Calculated properties

TlPbLaF6 (P3) was studied in GGA-PBEsol, where its volume equals 16.0 Å³ per atom.